## Ti2S3 (P63/mmc)
r2SCAN+rVV10 results
G: 31 GPa
E: 76 GPa

## Bi2Se2S (R-3m)
HSE06 with spin-orbit coupling results
calculated E_gap: 0.4 eV

## CaNi35Zn44 (P-1)
r²SCAN results
B_0: 135 GPa

## NiCu2Au5(110) slab (Pbam), spin-paired calculation
r²SCAN results
γ_surf: 1.2 J m⁻²

## KMnS2(213) slab (I-42d)
r²SCAN results
remark: may be polar
γ_surf: 0.5 J m⁻²

## Lu2Co2O7 (Fd-3m)
r²SCAN results
volume per atom: 10 Å³/atom

## PdAg2S (Cmcm)
r²SCAN results
ρ_calc: 8.46 g/cm³
cohesive energy: 3.39 eV atom⁻¹
electronic DOS g(E_F): 0.102 per eV per atom

## MgCu2Si2 (I4/mmm), (114) surface
r²SCAN results
E_vac − E_F: 4.6 eV